Simulation summary

Q: What does rev-vdW-DF2//r2SCAN+rVV10 give for the reaction Zr(acac)2* + F* + Sn(acac)2(g) → Zr(acac)3* + SnF(acac)(g) at a top Zr atom (originally bonded to 6 F) on amorphous-state ZrF₄ (surface area of 1.39 nm² per cell) (remark: not checked against measurements; a state may be metastable; crowded by its periodic images; one site of one small amorphous model)?
A: The reaction energy of the ligand's uptake is 0.54 eV.

Q: What does rev-vdW-DF2//r2SCAN+rVV10 give for the reaction Hf(OiPr)3* + Cl* + iPrOH(g) → Hf(OiPr)4* + HCl(g) at a top Hf atom (originally bonded to 4 O and 3 Cl) on chlorinated m-HfO₂(-111), Cl areal density 9.2 × 10¹⁴ cm⁻² (surface area of 1.31 nm² per cell) (remark: not checked against measurements; a state may be metastable; includes the strain of a crowded layer; may include a rearrangement of the surface)?
A: The reaction energy of the ligand's uptake is 0.64 eV.